monoclinic Co5Ga in C2/m, #12 by DFT (r2SCAN) -> mean atomic volume 11 Å³/atom